Calculations on the (10-11) surface of Ti6Co7 in R-3m (8.1 Å film) with GGA-PBEsol yield a γ_surf of 2.82 J m-2.
With r2SCAN meta-GGA, we obtain for In2Ga5As2Sb5 in P1 a unit cell dimension a of 4.325 Å, a lattice constant b of 9.659 Å and a lattice parameter c of 10.62 Å.
Calculations on the (100) IrPt3 surface in P4/nmm (4.1 Å thick film) with HSE06 hybrid DFT yield a mean density of states in a window of roughly ±0.2 eV centred on EF of 1.220 states/eV per atom.
With r2SCAN meta-GGA, we obtain for a P-on-Sb substitution (P_Sb) (site 4 of 6) in ordered Ga0.5Al0.5As0.25Sb0.75 in Cm (1 out of 18) a unit cell dimension a of 7.367 Å, a lattice constant b of 4.255 Å, a lattice parameter c of 27.88 Å, an average bond length at the dopant site (4 nearest neighbors) of 2.415 Å and a volume change per atom of -1.589 %.
Calculations on the (11-20) Nb4ZnSnC2 surface in P-6m2 (7.9 Å thick film) with GGA-PBEsol yield an E_vac − EF of 3.77 eV.
Calculations on ordered In0.2Al0.8P0.2As0.8 in Cm with rMS-RPBEl (remark: doubtful) yield a CBM effective mass of 0.34 m_0.
With HSE06 hybrid DFT, we obtain for the (11-20) MgScCu2Ga2 surface in P-3m1 (10.6 Å thick film) (remark: doubtful: it includes the strain energy of another functional's geometry) a γ_surf of 1.41 J m-2.
Calculations on a 2D sheet of Sn3S3Se2Te in Cm (number of layers: 2) with r2SCAN+D3(BJ) (remark: doubtful: the gap is so narrow that the bands may be crossed or inverted) yield a calculated Eg (direct) of 0.172 eV.
Calculations on the (101) WPt5Cu4 surface in P4/mmm (10.9 Å thick film) with HSE06 hybrid DFT yield a calculated bandgap energy of 0.00 eV.
With r2SCAN meta-GGA, we obtain for the (100) surface of Nb4W5 in I4/mmm (9.6 Å film) an E_vac − EF of 3.92 eV.
Calculations on the (010) surface of NaAlAsO4F in C2/c (8.5 Å film) with r2SCAN meta-GGA yield a conduction band minimum below the vacuum level of 4.07 eV.
With r2SCAN meta-GGA, we obtain for AuAlS2 in C2/m a G_VRH of 33.03 GPa, a VRH-averaged elastic modulus E of 88.06 GPa, a Poisson's ratio (Hill) of 0.333, a longitudinal sound speed in the polycrystalline material of 4.625 km s⁻¹, a speed of sound (shear waves, polycrystal) of 2.314 km s⁻¹ and a ΘD (elastic) of 287.7 K.
With PET-MAD-S 1.6 (machine-learned potential), we obtain for Au3AgSn3 in R-3 (remark: without LO-TO splitting) a highest-frequency Γ mode without LO–TO splitting of 155 cm⁻¹.
With rev-vdW-DF2, we obtain for a 2D sheet of ordered GeS0.5Se0.5 in P21/c (number of layers: 2) a conduction band minimum below the vacuum level of 3.72 eV.
Calculations on Se substituting for Te (site 3 of 3) in HfSnS2Te2 in Cm (1 in 12) with HSE06 hybrid DFT yield a mean density of states in a window of roughly ±0.4 eV centred on EF of 0.180 states/eV per atom.
Calculations on a neutral As antisite on the Ni site (As_Ni) (4-fold site) in La2PdNi3As4 in P-4m2 (30-atom host supercell, chemical potentials taken from the elemental phases) with GGA-PBEsol yield a formation enthalpy of 0.94 eV.